We ran HSE06 on r2SCAN geometries on a Ga atom (bonded to 4 O and 1 H; to 5 O without the defect; 1.93 Å from the defect) at interstitial H (charge -1; as H on metal; nearest metals Ga at 1.6 Å, Ga at 1.9 Å, Ga at 2.6 Å, Ga at 2.9 Å and Ga at 3.0 Å) in amorphous In-Ga mixed oxide with a molar In-to-Ga ratio of 1:5 (remark: such values missed their lab check; a learned potential made the glass; usually not the lowest form at this charge) and found that its ⁷¹Ga C_Q is 20.8 MHz.
When a Ga atom (bonded to 5 O at 1.81 to 2.11 Å) in amorphous Ga-Zn mixed oxide with a molar Ga-to-Zn ratio of 5:1 (defect-free quenched configuration #8) is calculated with LAK on r2SCAN geometries (remark: such values missed their lab check; a learned potential made the glass), the ⁷¹Ga C_Q is -20.2 MHz.
When a Ga atom (bonded to 4 O; 3.74 Å from the defect) at an O vacancy (charge 0; the missing O was bonded to 2 Ga and 1 Zn; nearest metals Ga at 1.5 Å, Ga at 1.6 Å, Zn at 3.3 Å, Ga at 3.3 Å and Ga at 3.5 Å) in amorphous Ga-Zn mixed oxide with a molar Ga-to-Zn ratio of 2:1 is calculated with LAK on r2SCAN geometries (remark: such values missed their lab check; a learned potential made the glass), the ⁷¹Ga C_Q is -12.3 MHz.
When a Ga atom (bonded to 4 O and 1 H; to 4 O without the defect; 1.94 Å from the defect) at an O vacancy with one H 2.6 Å away (charge -1; as H on metal; the missing O was bonded to 3 In; the metals nearest to the vacant site are In at 1.5 Å, In at 2.0 Å, In at 2.3 Å, Ga at 3.1 Å and Zn at 3.2 Å) in a-InGaZnO (In:Ga:Zn = 2:3:1) is calculated with HSE06 on r2SCAN geometries (remark: such values missed their lab check; a learned potential made the glass; metals trap two of the electrons, and in HSE06 such forms are almost never as stable as charge +1), the ⁷¹Ga C_Q is -20.2 MHz.